Simulation summary

francium rubidium hydride FrRb₂H₃ (space group P3̄m1); r²SCAN+rVV10; average Bader charge of Fr: 0.75 e; average Bader charge of Rb: 0.78 e; average Bader charge of H: -0.77 e
gadolinium indium oxide Gd₃In₅O₁₂ (space group Ia3̄d); r²SCAN; average Bader charge of Gd: 2.22 e; average Bader charge of In: 1.87 e; average Bader charge of O: -1.33 e
SrSb₂F₁₂ (space group C2); r²SCAN+rVV10; average Bader charge of Sr: 1.77 e; average Bader charge of Sb: 3.39 e; average Bader charge of F: -0.71 e
KNa2BO3 (space group Pmmn); r²SCAN; average Bader charge of K: 0.83 e; average Bader charge of Na: 0.86 e; average Bader charge of B: 2.37 e; average Bader charge of O: -1.65 e
Pb3US6 (space group P21/c); r²SCAN+rVV10; average Bader charge of Pb: 1.14 e; average Bader charge of U: 2.17 e; average Bader charge of S: -0.93 e
strontium cerium copper sulfide Sr₂CeCu₂S₅ (space group C2/m); r²SCAN; average Bader charge of Sr: 1.55 e; average Bader charge of Ce: 1.89 e; average Bader charge of Cu: 0.47 e; average Bader charge of S: -1.19 e
rubidium copper gold chloride RbCuAuCl₆ (space group P1); r²SCAN+U+rVV10; average Bader charge of Rb: 0.88 e; average Bader charge of Cu: 0.96 e; average Bader charge of Au: 0.85 e; average Bader charge of Cl: -0.45 e
Mg3GeI8 (space group R-3m); r²SCAN+rVV10; average Bader charge of Mg: 1.68 e; average Bader charge of Ge: 0.75 e; average Bader charge of I: -0.72 e